When the band of the Si-O stretch of O bonded to Al and Si (mixed with the Al-O stretch of O bonded to Al and Si; one mode per cell) at the reacting site after the step Al-O-H* + HfCl4 → Al-O-HfCl3* + HCl (earlier: AlMe3 monomer binds at O-H and loses Me as CH4, then H2O replaces the grafted group's Me with OH, releasing CH4 (twice)) on α-cristobalite SiO2(101) with 4.9 single silanols per nm² (1.6 nm² cell) is calculated with PBEsol (remark: such values missed their lab check in r2SCAN+rVV10; the product may have lower forms), the harmonic normal-mode frequency is 1110 1/cm.

We ran r2SCAN+rVV10 on a gain peak (mostly the Si-H stretch of SiH bonded to three Si) in the infrared difference spectrum (after less before, reacting groups only, field normal to the surface, 20 cm-1 line width) of the step Br* + H* → HBr(g) (at two bonded surface atoms (Ge-Br and Ge-H)) on (110)-oriented silicon with hydrogen surface termination outside the reaction site (simulation cell of 1.3 nm²) (remark: the product may have lower forms) and found that its harmonic normal-mode frequency is 2140 1/cm.

We ran r2SCAN+rVV10 on the band of the bend of OH bonded to two Zn (the higher in wavenumber of 2 such; one mode per cell) at the reacting site after the step O-H* + Si(OEt)4 → O-Si(OEt)3* + EtOH on amorphous InGaZnO4 surface carrying 6.9 × 10¹⁴ OH/cm² (simulation cell of 1.2 nm²) (remark: such values missed their lab check in r2SCAN+rVV10; one small patch, and a learned potential made the glass; the product may have lower forms) and found that its harmonic normal-mode frequency is 919 1/cm and its ν̃_harm with H replaced by ²H is 671 1/cm.